First-principles data

| crystal | symmetry | system | method | result |
|---|---|---|---|---|
| orthorhombic cesium potassium telluride CsKTe₃ | Cmc2₁ | - | vdW-DF-cx | ΔHf -0.84 eV atom⁻¹ |
| monoclinic Hf₃VS₄Se₄ | Pm | phosphorus substitutional on selenium (site 3 of 4), 25% P-doped | BEEF-vdW | DOS within ~0.4 eV of EF 0.274 states/eV per atom; degree of spin polarisation around EF 14.92 %; cell spin magnetic moment 0.114 μB; highest spin moment of any atom 0.182 μB |
| SnW2MoS8 | Pmm2 | P substituting for S (next to 1 Mo and 2 W), 1 in 16 | HSE06+D3(BJ) | DOS within ~0.4 eV of EF 0.195 states/eV per atom |
| triclinic NbSe₂IBr | P-1 | 2D sheet, 4L | DFT-LDA | ionization energy 5.28 eV |